Sc$_3$RhGa$_2$ (P4/mmm, tetragonal), (110) surface, 9.3 Å slab by r2SCAN → density of states within about 0.2 eV of the Fermi level 0.673 states/eV per atom
Mg$_3$PdZn, (110) film, thickness: approx. 9 Å, indexing: ordered cell, substitution: In for outermost Mg by PBEsol → mean distance to the nearest neighbour 2.716 Å, height between the outermost atoms 7.649 Å, distance from a replaced site to the nearest atom of the rest of the film 2.754 Å
Co$_2$Sb$_3$ (R-3c, rhombohedral) by PBEsol → density of states within about 0.2 eV of the Fermi level 0.801 states/eV per atom, shear modulus (Hill average) 52.28 GPa, Young's modulus (Hill average) 136.9 GPa, elastic constant C11 177.4 GPa, elastic constant C12 84.45 GPa, elastic constant C13 97.88 GPa
NaCaClBr$_2$ (Cmcm, orthorhombic) by r2SCAN+D3(BJ) (remark: doubtful: it includes the strain energy of another functional's geometry) → energy of formation -2.36 eV per atom
Hg$_2$SiTe$_4$ (I-42m, tetragonal), (101) surface, 5.6 Å slab by HISS → electron affinity 3.52 eV
TiSn$_4$Se$_{10}$ (C2/m, monoclinic), sheet, number of layers: 1 by r2SCAN+D3(BJ) → computed smallest direct gap 0.841 eV
TiRh$_6$Al$_5$ (Cmmm, orthorhombic) by LDA (remark: doubtful: it includes the strain energy of another functional's geometry) → energy of formation -1.07 eV per atom
TiMoSe2Te2 (P3m1), P substituting for Se (site 4 of 4), 1 in 12 by LDA → density of states within about 0.4 eV of the Fermi level 0.554 states/eV per atom
LiH3Se2O6 (Pc), neutral O vacancy (site 4 of 6), 48-atom cell by TASK → computed widest gap near the Fermi level 5.316 eV, computed gap between filled and empty levels 5.316 eV [expt.: undoped LiH3Se2O6 (Pc): optical gap = 4.9 eV (single crystal, 298 K, approximate value, optical absorption edge)]
Sr$_3$GeO (Pnma, orthorhombic), (001) surface, 14.1 Å slab by PBEsol+D3 → ionization potential 0.48 eV
HfNb$_2$CN$_2$ (I4mm, tetragonal) by PET-OMat-S (machine-learned potential) → volume 11.5 Å³ per atom
ordered ZrPtTeS$_{0.5}$Se$_{2.5}$ (Pm, monoclinic) by r2SCAN+rVV10 → mean distance from S to its 3 nearest neighbours 2.423 Å, mean distance from Te to its 3 nearest neighbours 2.780 Å